| formula | space group | functional | bulk modulus [GPa] |
|---|---|---|---|
| MgBe₄Se₂S₃ | No. 36 | r2SCAN+rVV10 | 82 |
| PtCdZn₂ | No. 139 | r²SCAN | 133 |
| SrHfF₆ | No. 225 | r²SCAN | 52 |
| Bi₁₅MoAs₈S₁₂ | No. 156 | r2SCAN+rVV10 | 42 |
| BeAlSiAs₃ | No. 5 | r²SCAN | 80 |
| Zr5Ni2 | P63/mmc | r²SCAN | 115 |
| K₂La₂Se₃ | No. 166 | r2SCAN+rVV10 | 21 |
| Pd₁₂Cu₃Sb₄ | No. 176 | r²SCAN | 148 |